Q: What does RPBE//rev-vdW-DF2 give for SiH₂I₂* → SiH₂I* + I* on Mo₃Si(110), Si-terminated, 3.7 N(CH₃)₂ nm⁻² precoverage (1.35 nm² cell) (remark: the layer rearranges into a higher form than its reference, and a lower one may exist; the search may have missed a lower arrangement of the layer; any barrier to entering the layer is left out)?
A: The ETS relative to the gas-phase reactant is 0.57 eV.

Q: What does optB88-vdW//rev-vdW-DF2 give for RhCl(CO)₂* → RhCl(CO)* + CO* on NH/Rh(211) (NH precoverage = 7.5 nm⁻²) (1.07 nm² cell) (remark: the same calculation in rev-vdW-DF2 missed its lab check on clean surfaces' barriers; the layer rearranges into a higher form than its reference, and a lower one may exist)?
A: The ETS relative to the gas-phase reactant is -2.89 eV and the ΔETS relative to the clean surface (gas-phase reference for both) is 1.38 eV.

Task: estimate the RPBE//rev-vdW-DF2 result for the reaction IrCp(CO)2* → Ir(CO)2* + (Cp)* on Ir(211) precovered with 7.7 CO per nm² (1.82 nm² cell) (remark: the saddle has no imaginary mode on a rigid slab).
Answer: ETS relative to the gas-phase reactant 0.81 eV

Task: estimate the optB88-vdW//rev-vdW-DF2 result for the reaction MoCp(CO)2(NO)* → Mo(CO)2(NO)* + (Cp)* on Mo(110) precovered with 9.1 CO per nm² (1.75 nm² cell) (remark: the same calculation in rev-vdW-DF2 missed its lab check on clean surfaces' barriers; a lower path may have been missed; any barrier to entering the layer is left out; only an estimate, as no saddle converged).
Answer: ETS relative to the gas-phase reactant -0.39 eV

Q: What does rev-vdW-DF2 give for the reaction SiH₃CH₃* → CH₃* + SiH₃* on Si-terminated tetragonal MoSi₂(112) precovered with 9.7 CO per nm² (1.24 nm² cell) (remark: this method missed its lab check on clean surfaces' barriers; the layer has a lower arrangement that the search missed; the barrier may be too high, as the path starts above the reactants' lowest state; the surface itself rearranges; counts from the reactant's rearranged layer; the top may be too high, as its layer is in a higher form than the reactant's; may include a further rebuilding of the surface; only an estimate, as no saddle converged)?
A: The ETS relative to the gas-phase reactant is 2.17 eV.

Q: What does r2SCAN+rVV10//rev-vdW-DF2 give for the reaction NbBr5* → NbBr4* + Br* on Si-terminated NbSi2(10-12) precovered with 9.8 H per nm² (1.53 nm² cell) (remark: the same calculation in rev-vdW-DF2 missed its lab check on clean surfaces' barriers; the surface itself rearranges; the layer rearranges into a higher form than its reference, and a lower one may exist)?
A: The ETS relative to the gas-phase reactant is -1.38 eV and the ΔETS relative to the clean surface (gas-phase reference for both) is 1.48 eV.

Task: estimate the optB88-vdW//rev-vdW-DF2 result for the reaction Ta(CH3)3Cl2* → Ta(CH3)3Cl* + Cl* on Si-terminated TaSi2(10-12) precovered with 6.5 I per nm² (1.53 nm² cell) (remark: the same calculation in rev-vdW-DF2 missed its lab check on clean surfaces' barriers; the saddle has no imaginary mode on a rigid slab; the surface itself rearranges; the layer rearranges into a higher form than its reference, and a lower one may exist; the search may have missed a lower arrangement of the layer; the saddle is mainly another motion than the bond's breaking).
Answer: ETS relative to the gas-phase reactant 1.20 eV

Q: What does RPBE//rev-vdW-DF2 give for the reaction Ni(CH2CHCH2)(Cp)* → Ni(Cp)* + CH2CHCH2* on Si-terminated NiSi2(111) precovered with 5.2 CH3 per nm² (1.15 nm² cell) (remark: DFT didn't follow the whole path)?
A: The ETS relative to the gas-phase reactant is 1.71 eV and the ΔETS relative to the clean surface (gas-phase reference for both) is 1.89 eV.

Task: estimate the RPBE//rev-vdW-DF2 result for the reaction NH3* → NH2* + H* on Al/Co-terminated CoAl(110) precovered with 6.6 AlCl per nm² (0.91 nm² cell) (remark: any barrier to entering the layer is left out).
Answer: ETS relative to the gas-phase reactant 0.95 eV

Q: What does rev-vdW-DF2 give for the reaction HCOOH* → HCO* + OH* on Ru(0001) precovered with 4.9 C2H5 per nm² (1.02 nm² cell) (remark: this method missed its lab check on clean surfaces' barriers; the layer has a lower arrangement that the search missed; the search may have missed a lower arrangement of the layer; any barrier to entering the layer is left out)?
A: The ETS relative to the gas-phase reactant is -0.39 eV.

Q: What does RPBE//rev-vdW-DF2 give for the surface step Al(CH₃)₂Cl(ads) → Al(CH₃)Cl(ads) + CH₃(ads) on Al/Ni-terminated NiAl(110) with a preadsorbed CH₃ coverage of 7.5 nm⁻² (0.94 nm² cell) (remark: the layer has a lower arrangement that the search missed; the barrier may be far too high, as the path may not begin at the reactant's lowest pose; the saddle has no imaginary mode on a rigid slab; the layer rearranges into a higher form than its reference, and a lower one may exist)?
A: The ETS relative to the gas-phase reactant is 2.46 eV.

Q: What does optB88-vdW//rev-vdW-DF2 give for the decomposition of surface-bound SiH₃Cl to surface-bound SiH₂Cl and H on Si-terminated PtSi(011) (b < a < c) bearing an F precoverage of 5.1 per nm² (1.58 nm² cell) (remark: the same calculation in rev-vdW-DF2 missed its lab check on clean surfaces' barriers; any barrier to entering the layer is left out; the top lies below the separated reactants or products)?
A: The ETS relative to the gas-phase reactant is 0.10 eV.